When In-site Mg with added H close to the a-HfO2/a-In3GaZn2O8 interface (3.2 Å deep in a-In3GaZn2O8, measured from interface 1) is calculated with r2SCAN meta-GGA (remark: one site in one model; shallow levels aren't counted), the stable charge q between the valence and conduction band edges of a-In3GaZn2O8 is 0.00 e.
When oxygen vacancy with incorporated fluorine near the interface between amorphous Al2O3 and the amorphous In3GaZn2O8 beneath it (2.2 Å deep in a-Al2O3, measured from interface 1) is calculated with HISS (remark: one site in one model; shallow levels aren't counted), the stable charge q between the valence and conduction band edges of a-In3GaZn2O8 is 1 e.